Computed values

compound & symmetry & theory & result \\
\hline
ZrSeS2 & P21/m & HSE06 hybrid DFT & calculated least direct gap 1.34 eV \\
barium yttrium oxide Ba$_{5}$YO$_{6}$ & C2/m & r2SCAN meta-GGA & width of the clear window above the lowest plasmon 2.82 eV; width of the hyperbolic range of photon energy 0.00 eV; chroma C* 16; lightness L* 24; redness a* -2; yellowness b* -16 \\
silver bismuth sulfide AgBiS & Pnma & HSE06 hybrid DFT & calculated least direct gap 0.61 eV \\
CuGa3As2Te2 & P-4m2 & r²SCAN+rVV10 & density 5.70 g/cm³; energy above competing phases 16 meV/atom; cohesive energy 3.40 eV/atom \\
AuSiP & R3m & HSE06+D3 & volume 19 Å³/atom \\
strontium aluminum oxide SrAl$_{4}$O$_{7}$ & C2/c & r2SCAN meta-GGA & lattice thermal conductivity in its best direction at 300 K by the Boltzmann equation in r2SCAN 10.96 W/(m K) \\
titanium vanadium telluride Ti$_{2}$VTe$_{4}$ & C2/m & r²SCAN+rVV10 & volume 24 Å³/atom \\
calcium magnesium hydride Ca$_{3}$MgH$_{2}$ & Cmcm & r2SCAN meta-GGA & density 1.66 g/cm³; energy above competing phases 27 meV/atom; cohesive energy 2.45 eV/atom; states at Fermi level 0.50 per eV per atom \\